DFT results

formula & space group & theory & reflectance dip wavelength [nm] & minimum reflectance of the dip [%] \\
\hline
Ga$_{2}$RuSc$_{6}$ & P$\bar{6}$2m & r²SCAN & 530 & 40 \\
DyRhGe & Pnma & r²SCAN & 650 & 42 \\
Zn$_{11}$Zr$_{3}$ & Immm & r²SCAN & 430 & 43 \\
Ge$_{2}$Rh$_{2}$Sr & I4/mmm & r²SCAN & 550 & 42 \\
Ba$_{2}$CuGe$_{2}$Si & Fmmm & r²SCAN & 450 & 39 \\
Pt3AuSn6 & R-3m & r²SCAN & 630 & 58 \\
Mg$_{2}$Sb & C2/m & r²SCAN & 520 & 42 \\
GeLa$_{4}$PSe$_{2}$ & P2/m & r2SCAN+rVV10 & 580 & 25 \\
NSbTi$_{2}$ & P6$_{3}$/mmc & r²SCAN & 510 & 49 \\
CoPtTi$_{2}$ & P4/mmm & r²SCAN & 480 & 47 \\
AlAuCuZr & P6$_{3}$mc & r²SCAN & 650 & 47 \\
YMgPt2Al2 & P-3m1 & r²SCAN & 480 & 36 \\
B2 HfRu & - & r²SCAN & 430 & 45 \\
AgAlGa$_{2}$Y & I$\bar{4}$m2 & r²SCAN & 410 & 48 \\
Mn$_{3}$Ta$_{2}$Ti$_{3}$ & Immm & r²SCAN & 460 & 47 \\
NdNi2Si2 & I4/mmm & r²SCAN & 540 & 32 \\